Calculated properties

DFT (r2SCAN) gives Al4PAs3 (Pmm2) (-2.4% biaxial strain in the (001) plane, other dimensions held) an average electron effective mass of 0.30 m₀. DFT (PBEsol) predicts that Li4GeO4 (Cmcm) has an average electron effective mass of 0.57 m₀. DFT (PBE) predicts that TiSi₃O₈ (#12) (+2.25% biaxial strain in the (010) plane, other dimensions held) (remark: doubtful) has an average electron effective mass of 2.32 m₀. DFT (PBEsol) predicts that Li2SbNbO6 (R-3) (+1% uniaxial strain along [11-20]) (remark: doubtful) has an average electron effective mass of 0.72 m₀.